First-principles data

[r2SCAN+rVV10] Na2TeO4 in Pbcn: bulk modulus = 76 GPa
[r2SCAN] Pd6Mn2B in P4/mmm: bulk modulus = 163 GPa
[r2SCAN] Mn2Ag in I4/mmm: bulk modulus = 94 GPa
[r2SCAN] ZnCdSb2 in P21/m: bulk modulus = 36 GPa